| Formula | Case | Method | Remark | d_7,8 (cation layers numbered from the P+ surface) [Å] |
|---|---|---|---|---|
| a free-standing (101) film of 8 cation layers cut from polar orthorhombic (Pca21) Hf0.5Zr0.5O2 | polar axis c, Hf and Zr in alternate planes, with 1 H2O taken up on each face per 37 Å² cell | r2SCAN+rVV10 | not checked against measurements; it may have no barrier to the lower form; only metastable | 1.691 |